rhombohedral AlF3, point defect Ge_Al / r2SCAN with HSE06 band edges (remark: further charges may be stable) / zero-phonon transition energy for hole capture by the q = -1 defect: 6.51 eV / structural relaxation energy after a defect of charge -1 captures a hole: 2.23 eV / mean phonon energy of the q → q + 1 hole-capture transition with q = -1: 63 meV / Huang–Rhys factor (lower bound) for hole capture in the -1 charge state: 35.6 / classical hole capture barrier from the configuration coordinate diagram (initial charge -1): 2.06 eV / luminescence band maximum for radiative capture of a hole by the defect with charge -1: 4.28 eV
β-Si3N4, O_N–Ge_Si center / HSE (remark: the host may rearrange around Ge_Si–O_N(-3); some electrons of Ge_Si–O_N(-3) may be the host's own) / (−1/−3) CTL above the VBM: 5.64 eV / (−1/−3) CTL below the CBM: 0.14 eV
AuSnTe (P213), neutral Te vacancy, Te-rich / r2SCAN+rVV10 / defect formation enthalpy ΔHf: 1.5 eV
VSe2 (R-3m) / r2SCAN+rVV10 / net magnetic moment of the monolayer: 1.06 μB per formula unit / layer thickness d (between outermost atomic centres): 3.07 angstrom / relaxation strain of the exfoliated layer: 0.0 % / interlayer d-spacing of the bulk: 6.30 angstrom / nearest atom-pair distance across the interlayer gap: 3.77 angstrom